Calculated properties

Formula	Space group	System	Theory	Result
Sc2S3	P-3m1	sheet, 2 layers	r2SCAN+D3(BJ)	reciprocal of the direction-averaged inverse hole effective mass 1.123 mₑ
hexagonal Ge2 Si1 Ti3 Zr3	P-62m	-	MS-B86bl	average DOS within approximately ±0.4 eV of the Fermi level 0.689 states/eV per atom